Q: What does HSE06 on r2SCAN geometries give for a Ga atom (bonded to 5 O at 1.84 to 2.05 Å) in a-InGaZnO<sub>4</sub> at a low density of 5.53 g/cm³ (no defects, quench #7) (remark: such values missed their lab check; a learned potential made the glass)?
A: The ⁷¹Ga quadrupolar coupling constant C_Q is -12.6 MHz.